Calculated properties

r²SCAN run on amorphous In-Ga mixed oxide with a molar In-to-Ga ratio of 1:2, Ga atom (bonded to 6 O; to 5 O without the defect; 3.86 Å from the defect) at interstitial H (charge -1; as H on metal; nearest metals Ga at 1.5 Å, Ga at 1.9 Å, Ga at 2.8 Å, In at 3.0 Å and Ga at 3.1 Å) (remark: such values missed their lab check; a learned potential made the glass; usually not the lowest form at this charge) finished: ⁷¹Ga quadrupolar coupling constant C_Q = 7.9 MHz, asymmetry parameter of the nuclear quadrupole interaction = 0.54